First-principles data

Task: estimate the HSE06 result for Cs4RbI5 [I4/m].
Answer: calculated band gap 4.86 eV

Task: estimate the HSE06 result for Co$_2$IO$_6$ [P312, trigonal].
Answer: calculated band gap 3.09 eV

Q: What does r2SCAN+U give for the cadmium nickel oxide CdNi$_2$O$_3$ [P2$_1$/m, monoclinic]?
A: The calculated band gap is 1.63 eV.

Task: estimate the DD-r2SCANH result for the lithium aluminum fluoride LiAlF$_4$ [Cccm, orthorhombic].
Answer: calculated band gap 14.52 eV

Q: What does r2SCAN+rVV10 give for RbLuMnTe3 [Cmcm]?
A: The calculated band gap is 1.74 eV.

Task: estimate the HSE06 result for Li$_4$GeO$_3$(O$_2$) [P2$_1$, monoclinic].
Answer: calculated band gap 4.48 eV

Q: What does DD-RSH-CAM with spin-orbit coupling give for the rubidium selenide Rb$_2$Se [P$\bar{6}$2m, hexagonal]?
A: The calculated band gap is 3.58 eV.

Q: What does an optimally tuned hybrid with spin-orbit coupling give for the lithium copper oxide LiCuO$_2$ [C2/m, monoclinic]?
A: The calculated band gap is 2.42 eV.